DFT results

- Mn3N, film, in (11-20) orientation,, thickness ≈ 8 Å, Re substituted for the outermost Mn: PBEsol work function 4.68 eV
- HgGeS(11-20) surface (space group P3m1, no. 156), 5.3 Å slab: PBEsol ionization potential 5.19 eV
- YNi4Sn6(100) surface (space group I-42m, no. 121), 10.1 Å slab: r2SCAN work function 4.37 eV
- Ga6Al2P3As5 (space group Pm, no. 6), neutral gallium-on-aluminum antisite defect (Ga_{Al}) (site 1 of 2), 32-atom supercell, elemental reference states: r2SCAN formation energy 0.36 eV
- Ta3MnRu2, (110) film, about 9 Å thick: r2SCAN (remark: doubtful) density of states within about 0.2 eV of the Fermi level 0.736 states/eV per atom
- infinite-layer SrCuO2, fluorine-on-oxygen substitution (F_{O}), sublattice concentration 1/16: AM05 (remark: doubtful: it includes the strain energy of another functional's geometry) substitution energy -1.77 eV
- MgTbNi(110) surface (space group Cmcm, no. 63), 10.4 Å slab: PBEsol calculated band gap 0.00 eV
- KLi2Sb, film, in (010) orientation,, thickness ≈ 14 Å, indices referred to the ordered cell: PBEsol calculated band gap 1.02 eV
- FePtPdNi5 (space group P4/mmm), Mn substituting for Ni (next to 4 Fe and 8 Ni), 1 in 20: r2SCAN density of states within about 0.4 eV of the Fermi level 0.850 states/eV per atom, spin polarisation near the Fermi level -57.07 %, net spin moment of the cell 32.22 μB, largest spin moment on one atom 3.647 μB
- Pd3Ni7 (space group P-6m2, no. 187), zinc-on-nickel substitution (Zn_{Ni}) (site 4 of 4), 3.57% Zn substitution: PBEsol density of states within about 0.4 eV of the Fermi level 1.554 states/eV per atom, spin polarisation near the Fermi level -57.54 %, net spin moment of the cell 20.08 μB, largest spin moment on one atom 0.776 μB
- B27-titanium monoboride(110) surface, 8.1 Å slab: r2SCAN+rVV10 (remark: doubtful: it includes the strain energy of another functional's geometry) surface energy 3.54 J/m²
- MgLa2VO6 (space group R-3, no. 148), neutral vacant oxygen site (Va_{O}), simulation box of 30 atoms: r2SCAN net spin moment of the cell 5 μB, largest spin moment on one atom 1.441 μB